A Se atom occupying a Te lattice site in zinc blende ZnTe (1 of 16 replaced) was studied in SevenNet-0 (machine-learned potential), where its substitutional energy equals -0.33 eV.
Si substituting for Ga in CuPt-ordered GaAlAs2 [R3m] (1 in 7) was studied in r²SCAN+D3(BJ) (remark: doubtful: it includes the strain energy of another functional's geometry), where its substitutional energy equals 1.84 eV.
A Ga atom occupying a Pb lattice site in PbSO$_3$ (lead sulfite) [P2$_1$/m] (1 of 6 replaced) was studied in DFT-LDA (remark: doubtful: it includes the strain energy of another functional's geometry), where its substitutional energy equals 1.99 eV.
Within DFT (PBEsol), an Ag atom occupying a Ni lattice site in half-Heusler NiZnSb (1 of 8 replaced) is found to have a substitutional energy of 1.10 eV.
Within r²SCAN+rVV10, Au substituting for Cu in L10 NiCu [P4/mmm] (1 in 16) is found to have a substitutional energy of 0.27 eV.
A Cu atom occupying a Zn lattice site in Mg$_3$ZnO$_4$ [C2/m] (1 of 4 replaced) was studied in r2SCAN meta-GGA, where its substitutional energy equals 2.10 eV.
Within DFT (PBEsol), a B atom occupying a C lattice site (site 1 of 3) in Ge$_2$Si$_3$C$_3$Sn$_2$ [P3m1] (1 of 9 replaced) is found to have a substitutional energy of -0.65 eV.
W substituting for Ti in TiSi [Cmmm] (1 in 16) was studied in MACE-MPA-0 (machine-learned potential), where its substitutional energy equals 1.36 eV.
Within RPBE, a Nb atom occupying a W lattice site in CaWO$_4$ (calcium tungstate) [I4$_1$/a] (1 of 4 replaced) (remark: doubtful: it includes the strain energy of another functional's geometry) is found to have a substitutional energy of 0.95 eV.
Within SevenNet-0+D3(BJ) (machine-learned potential), a Cu atom occupying a Zn lattice site (site 2 of 2) in HgCdZn$_2$S$_4$ [P3m1] (1 of 8 replaced) is found to have a substitutional energy of 1.40 eV.
A Pb atom occupying a Ge lattice site in ThNi$_2$Ge$_2$ [I4/mmm] ((001) biaxial strain ε$_∥$ = +0.75% (ordered-cell indexing), 1 of 10 sublattice sites) was studied in DFT (PBEsol), where its substitutional energy equals 1.44 eV.
An As atom occupying a Te lattice site (site 1 of 2) in Cu$_4$SeTe$_3$ [P-6m2] (1 of 12 replaced) was studied in DFT (PBE) (remark: doubtful: it includes the strain energy of another functional's geometry), where its substitutional energy equals 0.11 eV.
Within r2SCAN meta-GGA, a La atom occupying an Y lattice site in YSb (yttrium antimonide) [F-43m] (1 of 16 replaced) is found to have a substitutional energy of -0.20 eV.
A Ge atom occupying a B lattice site in GaAl$_2$BP$_4$ [Pmm2] (1 of 4 replaced) was studied in r2SCAN meta-GGA (remark: doubtful), where its substitutional energy equals -0.26 eV.
Within r²SCAN+D3(BJ), a F atom occupying a S lattice site in NbWS$_2$Se$_2$ [P-6m2] (1 of 8 replaced) is found to have a substitutional energy of -2.23 eV.
B substituting for Si (next to 4 Si) in SiGe [R3m] (1 in 16) was studied in PET-MAD-S 1.6 (machine-learned potential), where its substitutional energy equals 0.65 eV.